First-principles data

Task: estimate the SOGGA result for AuMgRbSe₂ in No. 67 (constrained to the RbMgAuTe₂ lattice).
Answer: direction-averaged optical dielectric constant 4.756 and n_avg (long-wavelength limit, mean over directions) 2.181